| Crystal | Space group | Method | Result |
|---|---|---|---|
| LaIrGa5 | P4/mmm | PET-OMat-S (machine-learned potential) | C44 57.39 GPa; Hill-averaged Poisson ratio 0.232; longitudinal wave velocity of the polycrystalline aggregate 4.295 km s⁻¹; polycrystalline transverse sound velocity 2.536 km s⁻¹; Debye temperature ΘD from the average sound velocity 308.4 K |
| In4Al2P5As | P3m1, trigonal | GFN1-xTB (tight binding) | C44 22.33 GPa; Hill-averaged Poisson ratio 0.329; Vickers hardness (empirical model) 3.802 GPa; longitudinal wave velocity of the polycrystalline aggregate 4.867 km s⁻¹; polycrystalline transverse sound velocity 2.457 km s⁻¹; Debye temperature ΘD from the average sound velocity 281.8 K |